Computed values

Calculations on KSc₃VP₄ (P4̄3m, #215) (-1.2% biaxial strain in the (001) plane) with LDA yield a theoretical density of 2.520 g cm⁻³, a mean nearest-neighbour (NN) spacing of 2.458 Å, a minimum first-shell distance around Sc of 2.553 Å, a maximum distance from Sc to its first-shell neighbors of 2.555 Å and a strain component in the direction normal to (001) of 1.480 %.